Simulation summary

monoclinic Ag1 Al2 Br1 O3 (#8) was studied in r2SCAN, where its volume per atom equals 15.1 A^3/atom. Within SevenNet-0+D3(BJ) (machine-learned potential), RbAuF6 (R-3) is found to have a K0 of 18 GPa. Hf3PtZn2 (P-3m1) was studied in SOGGA11, where its volume per atom equals 18.8 A^3/atom. Within SCAN+rVV10, hexagonal Zn2 Zr1 (#189) (remark: doubtful: the average over energy may be far from the value at the Fermi level itself, and can even change the other way) is found to have a mean density of states in a window of roughly ±0.2 eV centred on EF of 0.326 states/eV per atom. Within AM05, HfTaCSb (P63mc) is found to have a mean density of states in a window of roughly ±0.2 eV centred on EF of 0.320 states/eV per atom. Within GW (G0W0@HSE06), rhombohedral ordered Mg0.5Cd0.5S (#160) (uniaxial [0001] strain of +1%, laterally clamped) is found to have a calculated E_gap of 3.50 eV. In4SnSb (P4mm) was studied in MACE-MPA-0 (machine-learned potential), where its E_form equals 0.03 eV atom⁻¹. AlPS4 (I-4) was studied in PBEsol on HSE06 bands+SOC, where its μh in the basal plane at room temperature equals 15.23 cm²/(V s), its hole mobility along the c axis at room temperature equals 17.96 cm²/(V s), its average hole mobility in the strained plane at room temperature equals 15.23 cm²/(V s) and its μp normal to the strained plane at room temperature equals 17.96 cm²/(V s). tetragonal Hg1 Ta5 (#123) was studied in MACE-MPA-0 (machine-learned potential) (remark: doubtful: the cell is unstable against strain in DFT), where its C11 equals 266.7 GPa, its C12 equals 141.1 GPa, its C13 equals 140.9 GPa, its C33 equals 284.9 GPa and its C44 equals 29.63 GPa. Within r2SCAN-L, BaAgAl2 (R-3m) is found to have a mean density of states in a window of roughly ±0.2 eV centred on EF of 0.786 states/eV per atom and a mean magnitude of the group velocity on the Fermi surface of 4.070 10⁵ m/s. Within r2SCAN, tetragonal Ag1 In2 La1 Zn1 (#107) is found to have a ρλ along the c-axis of 17.56 10⁻¹⁶ Ω m². Within PBEsol, Ti5WC3 (P3m1) is found to have a C44 of 39.09 GPa, an isotropic Poisson ratio (VRH) of 0.304, a longitudinal acoustic velocity (polycrystalline average) of 6.351 km/s, a S-wave velocity of the polycrystalline material of 3.370 km/s and an elastic Debye temperature θD of 480.8 K.